Within HSE, the N_{O}–Nb_{Hf} center in baddeleyite-type hafnium dioxide (charge -1, spin 1/2, on the O site with 4 Hf at a mean 2.20 Å, about C1 symmetry, nucleus: Nb with 6 O at 2.05 to 2.26 Å and 1 N at 2.12 Å, part of the defect and with the most spin) (remark: not checked against measurements) is found to have a quadrupole coupling eQVzz/h of ⁹³Nb of -126 MHz and a field-gradient asymmetry η of 0.46.